Q: What does r2SCAN give for Ti2PtGa [P4/mmm, No. 123]?
A: The shear modulus μ is 55 GPa and the Young's modulus (Y) is 148 GPa.

Q: What does r2SCAN give for orthorhombic Y3Ge5?
A: The shear modulus μ is 46 GPa and the Young's modulus (Y) is 116 GPa.

Task: estimate the r2SCAN result for Ga2Hf5N3 [R-3m, No. 166].
Answer: shear modulus μ 122 GPa and Young's modulus (Y) 300 GPa

Task: estimate the r2SCAN result for Ca3IrO6 [R-3, No. 148].
Answer: shear modulus μ 48 GPa and Young's modulus (Y) 125 GPa

Q: What does r2SCAN give for LiEr4Ge4 [Pnma, No. 62]?
A: The shear modulus μ is 50 GPa and the Young's modulus (Y) is 125 GPa.

Task: estimate the r2SCAN result for Hf3Co4Zn [R-3m, No. 166].
Answer: shear modulus μ 79 GPa and Young's modulus (Y) 204 GPa

Q: What does r2SCAN give for K6Pb2O5 [P-1]?
A: The shear modulus μ is 14 GPa and the Young's modulus (Y) is 36 GPa.

Q: What does r²SCAN+U give for K2Fe2O(BO3)2 [P321, No. 150]?
A: The shear modulus μ is 18 GPa and the Young's modulus (Y) is 49 GPa.